First-principles data

AlGeSbTe (P3m1, No. 156), temperature: 300, bands: hse06, carriers: holes, doping: 19 | r2SCAN's bands fitted to HSE06's (with spin-orbit coupling) | input bandgap (HSE06+SOC): 1.13 eV
LuAgCd2Te4 (I-42m, No. 121), temperature: 300, bands: hse06, carriers: electrons, doping: 19 | r2SCAN's bands fitted to HSE06's (with spin-orbit coupling) | input bandgap (HSE06+SOC): 2.09 eV
AgScTe2 (R-3m, No. 166), temperature: 600, bands: hse06, carriers: electrons, doping: 19 | r2SCAN's bands fitted to HSE06's (with spin-orbit coupling) | input bandgap (HSE06+SOC): 0.73 eV
PdPt2S6 (P21/c), temperature: 300, bands: hse06, carriers: holes, doping: 19 | r2SCAN's bands fitted to HSE06's (with spin-orbit coupling) | input bandgap (HSE06+SOC): 2.23 eV
β-TeO3, temperature: 300, bands: hse06, carriers: holes, doping: 19 | r2SCAN's bands fitted to HSE06's (with spin-orbit coupling) | input bandgap (HSE06+SOC): 2.94 eV
Rb2PtTe2 (Immm, No. 71), temperature: 300, bands: hse06, carriers: holes, doping: 19 | r2SCAN's bands fitted to HSE06's (with spin-orbit coupling) | input bandgap (HSE06+SOC): 1.56 eV
LuCuCd2Se4 (P3m1, No. 156), temperature: 300, bands: hse06, carriers: electrons, doping: 19 | r2SCAN's bands fitted to HSE06's (with spin-orbit coupling) | input bandgap (HSE06+SOC): 1.50 eV
La2SbH3 (P-3m1, No. 164), temperature: 300, bands: hse06, carriers: holes, doping: 19 | r2SCAN's bands fitted to HSE06's (with spin-orbit coupling) | input bandgap (HSE06+SOC): 1.07 eV
Li6MgO4 (P4_2/nmc, No. 137), temperature: 300, bands: hse06, carriers: holes, doping: 19 | r2SCAN's bands fitted to HSE06's (with spin-orbit coupling) | input bandgap (HSE06+SOC): 6.31 eV
Th3P4-type Hf3N4, temperature: 300, bands: hse06, carriers: electrons, doping: 19 | r2SCAN's bands fitted to HSE06's (with spin-orbit coupling) | input bandgap (HSE06+SOC): 1.83 eV
LiSrN (P4_2/mmc, No. 131), temperature: 300, bands: hse06, carriers: holes, doping: 19 | r2SCAN's bands fitted to HSE06's (with spin-orbit coupling) | input bandgap (HSE06+SOC): 1.15 eV
ZnBe2S3 (Pmn2_1, No. 31), temperature: 300, bands: hse06, carriers: holes, doping: 19 | r2SCAN's bands fitted to HSE06's (with spin-orbit coupling) | input bandgap (HSE06+SOC): 3.67 eV